Compound	Symmetry	Theory	Result
monoclinic BiZn(OH)Te2·3H2O	Cm, #8	HSE06 with spin-orbit coupling	excess of the least direct gap over the band gap with spin-orbit coupling in HSE06 0.13 eV; valley splitting of the valence edge in HSE06 0.000 meV; share of Rashba's pattern in the conduction edge's spins in HSE06 99 %
BiSbC3H6Te2Cl2	Pm	HSE06 with spin-orbit coupling	excess of the least direct gap over the band gap with spin-orbit coupling in HSE06 0.00 eV
rhombohedral As2 S1 Sb2 Te5	R3m, #160	HSE06 with spin-orbit coupling	excess of the least direct gap over the band gap with spin-orbit coupling in HSE06 0.00 eV
rhombohedral bismuth scandate	R3c, #161	HSE06 with spin-orbit coupling	excess of the least direct gap over the band gap with spin-orbit coupling in HSE06 0.06 eV; valley splitting of the valence edge in HSE06 19 meV; share of Rashba's pattern in the conduction edge's spins in HSE06 77 %
triclinic SnC2NH8I2Br	P1, #1	HSE06 with spin-orbit coupling	excess of the least direct gap over the band gap with spin-orbit coupling in HSE06 0.01 eV